First-principles data

LAK gives Mg$_{3}$Cd$_{3}$Se$_{5}$S (space group P31m) a formation energy referenced to the P3m1 phases of MgCdS$_{2}$ and MgCdSe$_{2}$ of 1.602 meV per atom.